First-principles data

Crystal	Space group	Case	Method	Result
tetragonal CuNiTi	I4mm	neutral Cu vacancy, 27-site supercell, all Δμ = 0 relative to the elemental phases	GGA-PBE	ΔE$_{f}$ 1.3 eV
monoclinic IrRh$_{3}$O$_{8}$	C2/m	-	r²SCAN	DOS within ~0.4 eV of E$_{F}$ 0.535 states/eV per atom